Computed values

| formula | symmetry | system | method | surface energy per unit area [J m-2] | experimental value |
|---|---|---|---|---|---|
| Fe<sub>3</sub>Ca<sub>2</sub>O<sub>8</sub> | P-1, no. 2 | (01-1) surface plane, top layer O, then O and Ca | r²SCAN+U | 1.01 | - |
| LaAuO3 | Pbcm | (010) surface, ending in LaO2 over Au | DFT (r2SCAN) | 0.93 | - |
| Pu3Si2 | P21/c | (100) surface, ending in Si over Pu | DFT (r2SCAN) | 1.13 | - |
| rocksalt titanium carbide | Fm-3m, no. 225 | (111) surface plane, top layer half a plane of Ti, then C | DFT (r2SCAN) | 4.60 | TiC (Fm-3m): mean surface energy = 1.19 J/m² (polycrystal) |
| Bi<sub>5</sub>InLa<sub>2</sub> | Cmmm, no. 65 | (110) surface plane, top layer half a plane of InBi, then Bi | r²SCAN+rVV10 | 0.68 | - |
| Ga<sub>2</sub>PtBa | Cmcm, no. 63 | (001) surface plane, top layer Ga, then BaPt | DFT (r2SCAN) | 0.80 | - |
| beta-zirconium monosilicide | Cmcm, no. 63 | (001) surface plane, top layer ZrSi, then ZrSi | DFT (r2SCAN) | 1.86 | - |
| ZnLu<sub>2</sub>O<sub>4</sub> | C2/m, no. 12 | (001) surface plane, top layer O, then Lu | DFT (r2SCAN) | 0.94 | - |
| A15 niobium-germanium | - | (100) surface plane, top layer half a plane of Nb, then Nb<sub>2</sub>Ge | DFT (r2SCAN) | 2.19 | - |
| CaCrO4 | I41/amd | (110) surface, ending in 2 O over CaCr | DFT (r2SCAN) | 0.54 | - |
| Eu<sub>2</sub>CuS<sub>2</sub>O<sub>14</sub>Te<sub>2</sub> | P-1, no. 2 | (010) surface plane, top layer O, then O and EuSO<sub>2</sub>Te | DFT (r2SCAN) | 0.34 | - |
| Ag2InSnS4 | Pmn21 | (010) surface, ending in 2 S over 2 Ag | r²SCAN+rVV10 | 0.30 | - |